{"formula": "Na3VBr6", "sg": "C2", "xc": "HSE", "calculated band gap [eV]": 2.73}
{"formula": "AuSO4", "sg": "I-4", "xc": "SOGGA", "calculated band gap [eV]": 0.00}
{"formula": "WCu4Al3", "case": "(110) film, about 8 Å thick, with Pt for the outermost Al", "xc": "BEEF-vdW", "calculated band gap [eV]": 0.00}
{"formula": "SrLaAgSTe2 (0 1 0) surface", "sg": "Cmcm", "case": "slab thickness = 7.2 Å", "xc": "BEEF-vdW", "calculated band gap [eV]": 0.98}
{"formula": "Ca3Bi3As2PSe2S", "sg": "P1", "xc": "HSE", "calculated band gap [eV]": 1.43}
{"formula": "CoNi2Cu2Al5 (1 1 0) surface", "sg": "P4mm", "case": "slab thickness = 6.1 Å", "xc": "HSE", "calculated band gap [eV]": 0.00}
{"formula": "YbIr2", "sg": "Fd-3m", "xc": "HSE", "remark": "4f levels left out", "calculated band gap [eV]": 0.00}
{"formula": "BaAu2Sn2 (1 0 0) surface", "sg": "P4/nmm", "case": "slab thickness = 4.8 Å", "xc": "r²SCAN", "calculated band gap [eV]": 0.00}